Computed values

compound & symmetry & system & theory & remark & result \\
\hline
one C atom on free-standing monolayer hexagonal BN containing one divacancy & - & - & rev-vdW-DF2 on r²SCAN+rVV10 geometries & barely checked against measurements & ΔE_trap at the deepest site (relative to a pristine-sheet adatom, negative if trapped) -8.05 eV \\
dissociation of adsorbed CH3CH2I into adsorbed C2H5 and I on Cl-precovered Ru(0001) (5.9 Cl atoms per nm²) & - & in-plane cell area 1.02 nm² & harmonic transition-state theory on optB88-vdW//rev-vdW-DF2 & the same calculation in rev-vdW-DF2 missed its lab check on clean surfaces' barriers & log10 of the forward rate constant in s⁻¹ at 200 °C 2.3; log10 of the forward rate constant in s⁻¹ at 300 °C 4.1; log10 of the forward rate constant in s⁻¹ at 400 °C 5.4; log10 of the reverse rate coefficient in s⁻¹ per surface site at 300 °C, for unit coverages of the reacting species -3.5 \\
gaseous IrMeCl & - & name: chloro(methyl)iridium & binary-encounter-Bethe (BEB) theory on G0W0 levels//ωB97X-D3(BJ) & not checked against measurements; a ground state's spin is unsure & ionization rate constant Kiz for Maxwellian electrons at Te = 2 eV 6.4e-16 m³/s; ionization rate constant Kiz for Maxwellian electrons at Te = 3 eV 4.4e-15 m³/s; ionization rate constant Kiz for Maxwellian electrons at Te = 5 eV 2.5e-14 m³/s; ionization rate constant Kiz for Maxwellian electrons at Te = 10 eV 1.1e-13 m³/s \\
gas-phase reaction WCl4(NMe2)2 → WCl3(NMe2)2 + Cl & - & - & a collision-limit estimate on ωB97M-V//PBE0-D3(BJ) & not checked against measurements; unsure, as CCSD(T) disagrees & upper bound on log10(k∞/s⁻¹) at 400 °C -0.1 \\
Hf on Ta's site in amorphous Ir45Ta55 & - & mean over sites & DFT-r2SCAN & not checked against measurements; a learned potential made the glass; only 1 site gave a value; sites were chosen for an easy hop of the host's atom & binding energy of the solute–V_Ta pair at neighbouring sites (positive = bound) 0.69 eV; hopping barrier to a neighbouring vacant Ta site 0.11 eV \\
wurtzite GaN & P6_3mc & Zn-F pair (Zn_Ga–F_i), -1 charge state, S = 1/2, symmetry close to Cs & PBEsol on HSE06 geometries & - & sum of F atomic spin populations 0.09 electrons; sum of Ga atomic spin populations 0.01 electrons; sum of N atomic spin populations 0.91 electrons; sum of Zn atomic spin populations 0.01 electrons \\
an As vacancy near the interface of HfO2 on GaAs(110) & - & 3.1 Å into the GaAs from interface 1, the upper (110) face of GaAs against HfO2, at a site bonded to 4 Ga & DFT-HSE06 & one site in one model; a metastable level; the defect moves or rebonds away from this site; this method missed its lab check & +1/0 CTL relative to the GaAs VBM 0.79 eV; Ec − E(+1/0), GaAs 0.46 eV; Et − Ev (+1/0), a-HfO2 4.25 eV; E_CBM(a-HfO2) − ε(+1/0) 1.31 eV; 0/-1 CTL relative to the GaAs VBM 0.38 eV; Ec − E(0/-1), GaAs 0.87 eV \\
GaInZnO4 & R3m & Y atom occupying a Ga lattice site (Y_Ga), ordered structure, neutral charge state, defect concentration 1×10²⁰ cm⁻³ & HSE06 (partly with r²SCAN force constants) + T-matrix and Boltzmann transport & the same calculation in r2SCAN missed its lab check; the real, disordered material conducts heat much less well & avg. phonon-defect scattering rate (ΔIFC only, f = 2 THz) 2.5 ns⁻¹ \\
TiCpCl3 adsorbed on Si/Ti-terminated Ti5Si3(0001) & - & - & rev-vdW-DF2 & this method missed its lab check; the program warned about an electronic state & energy of adsorption (negative = exothermic) -2.57 eV; formation energy referenced to solid Ti and gas-phase CH4, HCl and H2 -1.42 eV \\
C-type Y2O3 & - & H-H pair (H_i–H_i), -1 charge state, S = 1/2, symmetry close to C3 & PBEsol on HSE06 geometries & this charge is never the stable one & sum of H atomic spin populations 0.53 electrons; sum of O atomic spin populations 0.45 electrons; sum of Y atomic spin populations 0.02 electrons \\
protolysis of Al(CH3CH(CH3)O)(CH3)(OH) by H2O in the gas phase, giving Al(CH3CH(CH3)O)(OH)2 and CH4 & - & - & transition-state theory with Eckart tunneling on ωB97M-V//ωB97X-D3(BJ) & this method missed its lab check on rates & log₁₀[k∞(100 °C)/(cm³ molec⁻¹ s⁻¹)] -14.1; log₁₀[k∞(200 °C)/(cm³ molec⁻¹ s⁻¹)] -14.0; log₁₀[k∞(300 °C)/(cm³ molec⁻¹ s⁻¹)] -13.9; log₁₀[k∞(400 °C)/(cm³ molec⁻¹ s⁻¹)] -13.8 \\
(10-14) MnCl2 & - & reaction Mn* + 2 Cl* + PF3(g) → Mn vacancy + MnCl2(PF3)(g) at a top Mn atom (originally bonded to 5 Cl), surface area of 1.58 nm² per cell & HSE06-D3(BJ)//r²SCAN+rVV10 & not checked against measurements & overall reaction energy per atom removed 2.71 eV \\
reaction Ir(MeCp)(chd)* → Ir(chd)* + (MeCp)* on Ir(211) & - & chd: 1,3-cyclohexadiene & harmonic transition-state theory on r²SCAN+rVV10//rev-vdW-DF2 & the same calculation in rev-vdW-DF2 missed its lab check on barriers; an adsorbate's ring lies on the surface, and has nearly left its metal & log10 of the forward rate constant in s⁻¹ at 200 °C 3.7; log10 of the forward rate constant in s⁻¹ at 300 °C 5.3; log10 of the forward rate constant in s⁻¹ at 400 °C 6.5 \\
w-AlN:Fe with Fe at 4.17% of cation sites & - & no applied stress, one quasirandom Al46Fe2N48 supercell, single-domain homogeneous reversal by way of the h-BN-type structure & DFT-PBEsol & the same calculation in r2SCAN+rVV10 missed its lab check; real films switch at far lower fields & Ec (intrinsic, max. path slope, forward) 27.2 MV/cm; intrinsic Ec from the steepest slope of the path (backward) 27.2 MV/cm \\
bare Pt(111) slab & - & surface Pt atom (bonded to 9 Pt, and to Hf of the adsorbate; 0.1 Å above the adsorbate-free surface's top heavy atom) beside intact adsorbed HfCl4, surface coverage 0.94 nm⁻² & r²SCAN+rVV10 & - & shortest Pt-Pt bond distance 2.71 Å; longest Pt–Pt bond length 2.93 Å; Pt(surface)-Hf(adsorbate) bond distance 2.52 Å \\
HfO2 & Pca2_1 & N atom occupying an O lattice site (N_O), 3-fold Hf-coordinated O site, mean distance 2.10 Å, total magnetic moment 1 μB for q = 0 and 0 μB for q = -1, metastable configuration for q = -1 & DFT-HSE06 & such values missed their lab check & relaxation energy in charge state 0, from the equilibrium geometry of charge state -1 1.20 eV; electron–phonon coupling strength (Huang–Rhys factor) in charge state 0, from the geometry of charge state -1 35; energy of the effective phonon mode at charge 0, 1D configuration coordinate for the 0/-1 transition 29 meV; relaxation energy in charge state -1, from the equilibrium geometry of charge state 0 1.22 eV; electron–phonon coupling strength (Huang–Rhys factor) in charge state -1, from the geometry of charge state 0 34; energy of the effective phonon mode at charge -1, 1D configuration coordinate for the 0/-1 transition 31 meV \\